HISS run on Sr2AsCl (R-3m), (11-20) surface, 4.5 Å film finished: E_vac − E_CBM = 2.13 eV
r2SCAN meta-GGA run on Ba2Sr2Cu (P4/mmm) finished: mean density of states in a window of roughly ±0.4 eV centred on E_F = 1.054 states/eV per atom
GGA-PBEsol run on SrMgIn3 (#119) finished: computed band gap = 0.00 eV
vdW-DF-cx run on HfZrCSb (#164) finished: mean density of states in a window of roughly ±0.4 eV centred on E_F = 0.470 states/eV per atom
r²SCAN+D3(BJ)-ATM run on AsSe2 (#12) finished: computed largest energy gap near the Fermi level = 0.756 eV, computed occupied-unoccupied gap = 0.756 eV
MS-PBEl run on NiAs-type CoS (P63/mmc), (10-10) surface, 5.7 Å film finished: work function = 5.22 eV; vs measured: CoS (P63/mmc): work function = 4.21 eV (powder, UPS)
HSE12 run on molybdenum diphosphide (#36) finished: mean density of states in a window of roughly ±0.4 eV centred on E_F = 0.104 states/eV per atom
WC run on IrAsTe (#14), neutral Ir interstitial, supercell of 24 atoms finished: computed occupied-unoccupied gap = 0.000 eV